crystal & method & remark & pair binding energy for neutral pair from neutral constituents (> 0 is attractive) [eV] \\
\hline
C_Se–V_Se complex with both defects in the same Se plane of free-standing monolayer 2H-MoSe$_2$ & hybrid DFT (HSE06) & not checked against measurements & -0.03 \\